rupture of the Si–N linkage upon H₂PO₄⁻ attack on Si(NH₂)₃–N(SiH₃)₂ (a molecular model of silicon nitride) in aqueous media, 1 M etchant, 3 more waters treated explicitly, associative channel by PBE0-D3(BJ)/SMD//B3LYP-D4 (remark: this method missed its lab check; probably overstates the barrier, as another protonated group would leave first; ωB97M-V's Si-N barriers are far below those from measured etch rates) => Gibbs free energy barrier at 25 °C (largest rise from the reactants or any preceding minimum, including off-path minima) 55.2 kJ mol⁻¹, log10 k (Eyring, per bond, k in s⁻¹, 25 °C, 1 M etchant) 3.1